Simulation summary

CoFe2 [P-3m1] (ε_biax = -1.2% in the (0001) plane) was studied in DFT-PBEsol, where its net magnetic moment μ equals 2.25 μB per atom.